Computed values

Task: estimate the transition-state theory on HSE06-D3(BJ)//r²SCAN+rVV10 result for the etch step (*Si)(*SiH)2Si• + C2F6(g) → (*Si)(*SiH)2SiF + CF3(CF2)(g) (the dangling bond taking F from C2F6) on Si(110) surface with each topmost Si atom bonded to one H atom (1.25 nm² cell) (remark: this method missed its lab check on barriers; semilocal DFT tends to lower or remove radicals' barriers).
Answer: log10 of the rate of passage through the TS in s⁻¹ per free site from the gas-phase reactant at 1 Torr and 25 °C -18.4, log10 of the rate of passage through the TS in s⁻¹ per free site from the gas-phase reactant at 1 Torr and 250 °C -9.5, log10 of the rate of passage through the TS in s⁻¹ per free site from the gas-phase reactant at 1 Torr and 600 °C -4.5, common logarithm of the rate coefficient in s⁻¹ for crossing the barrier from the adsorbed state at 25 °C -9.3 and common logarithm of the rate coefficient in s⁻¹ for crossing the barrier from the adsorbed state at 250 °C 0.2

Task: estimate the r²SCAN ΔSCF result for an O atom (neighbours In at 2.13 Å (which has 6 O), In at 2.27 Å (6 O), In at 2.28 Å (6 O), In at 2.35 Å (6 O)) in amorphous In-Ga-Zn-O (In:Ga:Zn = 4:1:1) (defect-free, quenched sample 5) (remark: not checked against measurements; a learned potential made the glass).
Answer: core-electron binding energy shift ΔCEBE of O 1s from the O mean in the defect-free film -0.01 eV

Q: What does RPBE give for NbAl3 (I4/mmm) (D022 structure, in tension along [101], other stresses relaxed)?
A: The σ_true at 1% tensile strain is 2.32 GPa, the σ_true at 2.5% tensile strain is 5.50 GPa, the σ_true at 5% tensile strain is 10.0 GPa, the σ_true at 7.5% tensile strain is 13.6 GPa, the σ_true at 10% tensile strain is 16.3 GPa and the σ_true at 12.5% tensile strain is 18.1 GPa.

Q: What does PBEsol give for the band of the antisymmetric C-H stretch of CH3 bonded to O (6 modes per cell) at the reacting site after the step Hf-O-H* + Ti(OMe)4 → Hf-O-Ti(OMe)3* + MeOH (earlier: HfCl4 binds at O-H and loses Cl as HCl, then H2O replaces the grafted group's Cl with OH, releasing HCl (three times)) on low-cristobalite SiO2(101) (single-silanol coverage: 4.9 nm⁻²) (1.6 nm² cell) (remark: not checked against measurements; the product may have lower forms; rough, from few k-points)?
A: The in-plane infrared intensity Ix + Iy per cell is 73 km/mol.